Calculated properties

1. gas-phase reaction Ti(NH2)(OMe)3 → Ti(OMe)3 + NH2: a collision-limit estimate on CCSD(T)//PBE0-D3(BJ) (remark: not checked against measurements) log10 of an upper bound on the high-pressure rate constant in s⁻¹ (200 °C) -18.5, log10 of an upper bound on the high-pressure rate constant in s⁻¹ (300 °C) -12.0, log10 of an upper bound on the high-pressure rate constant in s⁻¹ (400 °C) -7.5
2. gas-phase reaction Sc(OAc)3 → Sc(OAc)2 + OAc: a collision-limit estimate on CCSD(T)//PBE0-D3(BJ) (remark: not checked against measurements; the program warned about an electronic state) log10 of an upper bound on the high-pressure rate constant in s⁻¹ (200 °C) -44.8, log10 of an upper bound on the high-pressure rate constant in s⁻¹ (300 °C) -33.5, log10 of an upper bound on the high-pressure rate constant in s⁻¹ (400 °C) -25.6